Calculated properties

Formula	Space group	System	Method	Remark	Zero phonon line (electron capture at charge +2) [eV]	Relaxation energy (electron capture at charge +2) [eV]	Mean phonon energy (electron capture at charge +2) [meV]	Lower bound on the Huang Rhys factor (electron capture at charge +2)	Classical barrier to nonradiative capture (electron capture at charge +2) [eV]	Emission peak if radiative (electron capture at charge +2) [eV]
AgK₂As₃Se₆	P2₁/c, monoclinic	As_Ag center	r2SCAN+rVV10 with HSE06 band edges	further charges may be stable	1.45	0.59	12	50.6	0.32	0.87